Simulation summary

We ran r2SCAN+rVV10//rev-vdW-DF2 on SiClF* → SiCl* + F* on the Si-terminated C54-TiSi2(111) surface (remark: not checked against measurements) and found that its reaction energy (each species adsorbed separately) is 0.41 eV.
When an arsenic interstitial defect (As(i)) in zinc blende GaP (F-43m, no. 216) (at the global minimum of its migration energy profile) is calculated with DFT (PBEsol) (remark: a rival form or path lies close; not checked against measurements), the relaxation volume (charge -1, Fermi level at the valence band top) is 25.0 Å³ and the relaxation volume (charge -1, Fermi level at the conduction band bottom) is 28.4 Å³.
We ran optB88-vdW//r2SCAN+rVV10 on butylphosphonic acid adsorbed on amorphous HfO2 with 6.7 OH/nm² (surface cell area 1.19 nm²) (remark: not checked against measurements; one patch of a glass that a learned potential made) and found that its molecular adsorption energy (negative if bound) is -2.15 eV.
When an In atom (neighbours O at 2.02, 2.06, 2.07 and 2.11 Å; nearest metal Ga at 3.13 Å; 2.48 Å from the defect) at an O vacancy (charge +2; the missing O was bonded to 1 In and 2 Ga; nearest metals In at 2.5 Å, Ga at 2.6 Å, Ga at 2.8 Å, Zn at 3.3 Å and Zn at 3.3 Å) in low-density amorphous InGaZnO4 (4.75 g/cm³) is calculated with LAK on r2SCAN geometries (remark: such values missed their lab check, which had only other elements; a learned potential made the glass), the quadrupole coupling C_Q of ¹¹⁵In is 334 MHz and the field-gradient asymmetry η is 0.57.